Calculated properties

At the r2SCAN+U level, spinel CoFe2O4 (space group Fd-3m) shows an avg. Bader vol. (Co) of 11.2 Å^3, an avg. Bader vol. (Fe) of 7.5 Å^3 and an avg. Bader vol. (O) of 12.3 Å^3.

According to r2SCAN, ScTiNb (space group P4/nmm) has an avg. Bader vol. (Sc) of 17.2 Å^3, an avg. Bader vol. (Ti) of 22.3 Å^3 and an avg. Bader vol. (Nb) of 21.4 Å^3.

According to r2SCAN+U, manganese(III) metaphosphate (space group P2₁2₁2₁) has an avg. Bader vol. (Mn) of 7.9 Å^3, an avg. Bader vol. (P) of 2.8 Å^3 and an avg. Bader vol. (O) of 15.2 Å^3.

At the r2SCAN+U+rVV10 level, α-vanadyl sulfate shows an avg. Bader vol. (V) of 7.4 Å^3, an avg. Bader vol. (S) of 3.3 Å^3 and an avg. Bader vol. (O) of 13.2 Å^3.

At the r2SCAN level, Y₃Mg₂Cu₃ (space group P6₃/mcm) shows an avg. Bader vol. (Y) of 19.5 Å^3, an avg. Bader vol. (Mg) of 7.4 Å^3 and an avg. Bader vol. (Cu) of 32.3 Å^3.

According to r2SCAN, 6H-Ba₃SmIr₂O₉ has an avg. Bader vol. (Ba) of 23.1 Å^3, an avg. Bader vol. (Sm) of 14.3 Å^3, an avg. Bader vol. (Ir) of 11.2 Å^3 and an avg. Bader vol. (O) of 13.1 Å^3.

At the r2SCAN level, Heusler LiNi₂Ge (space group Fm3̄m) shows an avg. Bader vol. (Li) of 2.8 Å^3, an avg. Bader vol. (Ni) of 13.2 Å^3 and an avg. Bader vol. (Ge) of 15.1 Å^3.

According to r2SCAN, Rh₂AgZn₃ (space group P4/mmm) has an avg. Bader vol. (Rh) of 16.5 Å^3, an avg. Bader vol. (Ag) of 17.2 Å^3 and an avg. Bader vol. (Zn) of 11.2 Å^3.

At the r2SCAN+rVV10 level, C₁₂H₁₈ (space group R3̄) shows an avg. Bader vol. (C) of 9.6 Å^3 and an avg. Bader vol. (H) of 6.3 Å^3.

According to r2SCAN, HfPdGa (space group P6₃/mmc) has an avg. Bader vol. (Hf) of 14.3 Å^3, an avg. Bader vol. (Pd) of 20.2 Å^3 and an avg. Bader vol. (Ga) of 15.8 Å^3.

According to r2SCAN, BaIrSn₂ (space group Cmcm) has an avg. Bader vol. (Ba) of 27.8 Å^3, an avg. Bader vol. (Ir) of 26.5 Å^3 and an avg. Bader vol. (Sn) of 26.5 Å^3.

According to r2SCAN, YbPd₃ (space group Pm3̄m) has an avg. Bader vol. (Yb) of 13.3 Å^3 and an avg. Bader vol. (Pd) of 18.1 Å^3.